DFT results

monoclinic KNaBaCu₄O₈ in P2₁/m by r2SCAN+U => bulk modulus 57 GPa
chalcopyrite MgSiSb₂ by HSEsol => calculated least direct gap 1.36 eV, calculated band gap with spin-orbit coupling 1.21 eV, density 4.18 g/cm³, energy above competing phases 102 meV/atom
ScCo2P2 in I4/mmm, (102) surface by r2SCAN => work function 4.46 eV
triclinic Ti₄Sn₁₄IrSbO₄₀ in P1̄ by r2SCANh => formation energy -2.08 eV/atom
rhombohedral silicon sesquioxide in R3̄c, ion: Cu, by: interstitial, directions: 1 by a learned potential (on structures that it relaxed and DFT didn't) => migration barrier for interstitial Cu along the easiest path, by a learned potential 0.45 eV
orthorhombic NiTh₂N₃(001) slab in Immm by r2SCAN+rVV10 => work function 2.48 eV
Cs2CaP2S6 in P21/c by DD-r2SCANH with spin-orbit coupling => calculated band gap 5.14 eV
triclinic InGa₃Se₅(011) slab in P1 by r2SCAN => surface energy 0.30 J/m2
double perovskite Pb₂MgTeO₆ in R3̄ by r2SCAN+rVV10 => net magnetic moment 0.00 μB/atom
tetragonal Ag₂PbZnS₄(103) slab in I4̄ by r2SCAN+rVV10 => surface energy 0.50 J/m2
HfNiAl in P-62m, (11-20) surface, no spin by r2SCAN => surface energy 2.23 J/m2
La2Pd6Si in Immm, (011) surface by RPBE => adsorption energy of O by RPBE 0.31 eV, adsorption energy of CO by RPBE -0.54 eV, adsorption energy of O less that of CO by RPBE 0.85 eV
Cs2Gd5Au2As5 in I4/mmm by r2SCAN => density 7.40 g/cm³, energy above competing phases 156 meV/atom, cohesive energy 4.24 eV/atom, states at Fermi level 0.03 per eV per atom
TiV5C3 in C2/m by r2SCAN+rVV10 => volume 11.3 Å³/atom
tetragonal NaNb₄In in P4/nmm by r2SCAN+rVV10 => shear modulus 25 GPa, Young's modulus 66 GPa
orthorhombic BaLuGaSe₄ in Pnma by r2SCAN+U, at the ground state's structure => estimated depth of Ce³⁺'s 5d level below the conduction band 0.09 eV
tetragonal NaLa₅Si₁₂O₂N₂₀ in P4 by an estimate of Ce³⁺'s light (r2SCAN+U ΔSCF and a learned potential's force constants, scaled to measurement) => estimated energy of Ce³⁺'s 5d-4f emission 2.36 eV
rhombohedral BaTiN₂ in R3 by HSE06 => calculated band gap 1.80 eV
triclinic Pb₇SnTe₈ in P1̄ by HSE06 => calculated band gap 0.95 eV
Sc2Co3Ga in P-3m1, (10-12) surface by r2SCAN => surface energy 1.62 J/m2
orthorhombic LiHgVO₄ in Imma by r2SCAN+U => volume 12.3 Å³/atom
rhombohedral barium hexafluorogermanate in R3̄m by r2SCAN+rVV10 => net magnetic moment 0.00 μB/atom
trigonal Zr₅Hg₂Pb₂C₂N₂ in P3̄m1 by r2SCAN => calculated band gap 0.00 eV
tetragonal magnesium chloride in P4₂/mnm by r2SCAN => density 2.41 g/cm³, energy above competing phases 26 meV/atom, cohesive energy 3.57 eV/atom; vs measured: MgCl2 (R-3m): density 2.325 g/cm³ (298 K), cohesive energy 245.69 kcal/mol (single crystal, 0 K)